DFT results

compound	system	functional	remark	result
amorphous Si$_3$N$_4$ surface with 4.3 NH$_2$ nm⁻² and 4.3 NH nm⁻²	reaction [CH3O3S]* + Ru(tmm)(CO)3 → [CH3O3S]Ru(tmm)(CO)2* + CO (Ru(tmm)(CO)3 = tricarbonyl(trimethylenemethane)ruthenium) at a full inhibitor layer of methanesulfonic acid (bound by MeSO3H + NH2* → CH3SO3* + NH3; 3.4 per nm²), less one molecule per cell,, 1.16 nm² surface unit cell, gas-phase pressure of 10 Pa	transition-state theory on optB88-vdW//r2SCAN+rVV10	not checked against measurements; its edge-sharing tetrahedra may be unusually reactive; one patch of a glass that a learned potential made; the slab has a lower form; with estimated vibrations	base-10 logarithm of the product desorption rate constant in s⁻¹ at 250 °C 12.9
a-SiO$_2$ with an OH site density of 4.1 sites/nm²	reaction O-H* + MoO2Cl2 → O-MoO2Cl* + HCl at a full inhibitor layer of (dimethylamino)trimethylsilane (bound by SiMe3(NMe2) + H* → SiC3H9* + C2H7N; 2.8 per nm²), less one molecule per cell,, 1.45 nm² surface unit cell, gas-phase pressure of 10 Pa	transition-state theory on r2SCAN+rVV10	not checked against measurements; one patch of a glass that a learned potential made; the slab has a lower form; with estimated vibrations	base-10 logarithm of the product desorption rate constant in s⁻¹ at 400 °C 12.4; base-10 logarithm of the reactive sticking coefficient, 400 °C -6.3